Calculated properties

[r2SCAN] orthorhombic TiAuGa in Immm, orthorhombic: worst-axis ρ_0λ = 42.1 ×10⁻¹⁶ Ω m²
[r2SCAN] tetragonal CaRh₄P₂ in P4₂/mnm, tetragonal: worst-axis ρ_0λ = 22.8 ×10⁻¹⁶ Ω m²